Simulation summary

At the EAM (force field) level, orthorhombic CoAg3Ti4 [C222, #21] shows an elastic Debye temperature of 286.4 K. At the rVV10 level, a two-dimensional (2D) nanosheet of monoclinic HfNb2Te6 [C2/m, #12] (1 layer) shows a cleavage energy of 0.4 J/m². According to r²SCAN, a neutral Sn-site vacancy (V_Sn) (5-fold site) in monoclinic Au2CuSn4 [C2/m, #12] (28-atom cell) has a mean outward shift of the defect site's first shell of neighbours of 0.045 Å and a largest shift of a host atom of 0.093 Å. At the r2SCAN+D3(BJ) level, 1T-HfTe2 [P-3m1, #164] shows a lattice constant a of 3.973 Å and a lattice constant c of 6.766 Å. As measured, it has a = 3.95, c = 6.66 Å (hexagonal). According to PBEsol, rhombohedral InGa4As2Sb3 [R3m, #160] has a bulk modulus of 55 GPa. At the HSE06 level, NpI3 [P63/m] (remark: not the ground state) shows a largest spin moment on one atom of 3.977 μB. According to PBEsol, the (010) facet of orthorhombic TiRu6Al5 [Cmmm, #65] (19.0 Å film) has a surface energy of 2.5 J/m². According to LDA, the (11-20) facet of trigonal MoRhCo2 [P3m1, #156] (4.0 Å film) (remark: doubtful: it includes the strain energy of another functional's geometry) has a surface energy of 3.2 J/m². At the vdW-DF3-opt1 level, the (100) facet of orthorhombic MgCdTe2 [Pmn21, #31] (11.4 Å film) shows an electron affinity of 3.9 eV. According to rVV10, a neutral Te-site vacancy (V_Te) (site 1 of 3) in trigonal Hf2TiTe6 [P-3m1, #164] (36-atom cell, from the pure elements) has a formation energy of 3.1 eV. At the WC level, Au substituting for Nb (Au_Nb) in trigonal NbS [P-3m1, #164] (1 in 18) shows a density of states within about 0.4 eV of the Fermi level of 0.559 states/eV per atom. At the r2SCAN-L level, a neutral Pd-on-Ni antisite in PdNi3GeSi3 [R3] (32-atom cell, from the pure elements) (remark: doubtful: it includes the strain energy of another functional's geometry) shows a formation energy of 0.3 eV.